First-principles data

r2SCAN run on BiIn₂O₈Ru (Cmmm, orthorhombic) finished: average spin moment per Ru atom including induced moments = 1 μ_B
r2SCAN run on La5Co2Sb (I4/mcm) finished: La-5d N(EF) per eV per La atom = 0.46, La-4f N(EF) per eV per La atom = 0.049, Co-3d N(EF) per eV per Co atom = 0.22, Sb-5s N(EF) per eV per Sb atom = 0.014, Sb-5p N(EF) per eV per Sb atom = 0.097
r2SCAN run on B₄BaF₂O₆ (Cc, monoclinic) finished: E_form = -2.94 eV/atom
r2SCAN run on SrLaAg4 (Immm) finished: spectral width of the hyperbolic regime = 0.00 eV, average imaginary part of the interband relative permittivity (800–2500 nm) = 31
r2SCAN run on CuIn₄Sr (Cmcm, orthorhombic) finished: ρλ along the worst axis = 20.2 ×10⁻¹⁶ Ω m²
r2SCAN+rVV10 shifted to the HSE06 gap run on Ag4SBr2 (P21/m) finished: calculated E_onset − Eg = 0.55 eV, energy at which direct absorption first reaches 10 per micrometre = 2.82 eV, direct absorption coefficient at 589 nm = 0.00 per μm, ideal solar cell efficiency η (thickness L = 0.5 μm, direct absorption) = 13.1 %
r2SCAN run on LaLi₂NpO₂Se₂ (P4mm, tetragonal), Mössbauer hyperfine parameters of 237Np finished: isomer shift (IS) at the Np site relative to NpAl₂ = 24 mm/s
r2SCAN run on AuNb (P4/mmm, tetragonal) finished: average QTAIM charge of Nb = 1.01 e, average QTAIM charge of Au = -1.01 e
r2SCAN run on Ag2Au4Ga (C2/m) finished: Ag-4d N(EF) per eV per Ag atom = 0.042, Au-5d N(EF) per eV per Au atom = 0.079, Ga-4s N(EF) per eV per Ga atom = 0.092, Ga-4p N(EF) per eV per Ga atom = 0.41
r2SCAN run on CeEuN₂ (R3̄m, rhombohedral) finished: spectral position of the reflectivity minimum = 440 nm, reflectivity at the bottom of the spectral dip = 27 %
r2SCAN run on Au₂Ga₂MgSr (P3̄m1, trigonal) finished: distance between the nearest gold and gallium atoms = 2.57 angstrom, distance between the nearest magnesium and gold atoms = 2.93 angstrom, distance between the nearest strontium and gallium atoms = 3.42 angstrom
r2SCAN+rVV10 run on Sr₂P₂S₆·10H₂O (P1̄, triclinic) finished: CBM effective mass = 0.89 mₑ
r2SCAN run on Ta3Fe2 (P4/mmm) finished: ħω_p = 4.26 eV, Fermi velocity vF (rms) = 4.12 ×10⁵ m/s, ρ0λ product = 11.9 ×10⁻¹⁶ Ω m², ωp,min = 2.78 eV, largest principal plasma frequency = 4.83 eV, ρ × λ (best axis) = 9.34 ×10⁻¹⁶ Ω m²
r2SCAN run on Bi₂O₆W (Aea2, orthorhombic) finished: average QTAIM charge of Bi = 2.00 e, average QTAIM charge of W = 3.11 e, average QTAIM charge of O = -1.18 e
r2SCAN run on C₃FS₄Sc₈ (R3̄m, rhombohedral) finished: elastic stiffness constant C11 = 233 GPa, elastic stiffness constant C12 = 60.7 GPa, elastic stiffness constant C13 = 65.2 GPa, elastic stiffness constant C33 = 232 GPa, elastic stiffness constant C44 = 94.0 GPa, elastic stiffness constant C14 = -7.4 GPa
r2SCAN run on Co₂GeMn₄Si (P4̄m2, tetragonal) finished: distance between the nearest cobalt and silicon atoms = 2.50 angstrom, distance between the nearest manganese and cobalt atoms = 2.50 angstrom, Mn–Mn nearest-neighbor distance = 2.51 angstrom, distance between the nearest manganese and germanium atoms = 2.56 angstrom